| Crystal | Case | Method | Remark | Ir 4f7/2 binding energy (referenced to the Fermi level, calibrated to one measured line) [eV] | Ir 4f7/2 core-level shift with respect to the substrate line [eV] |
|---|---|---|---|---|---|
| pristine Ir(111) | surface Ir atom (bonded to H and 9 Ir; level with the adsorbate-free surface's top heavy atom) beside intact adsorbed SiH2(NEt2)2, surface coverage 0.63 nm⁻² | PBEsol ΔSCF on r2SCAN+rVV10 geometries | its lab check passed, but had no case like this; at best metastable, as a reacted form is lower | 60.47 | -0.34 |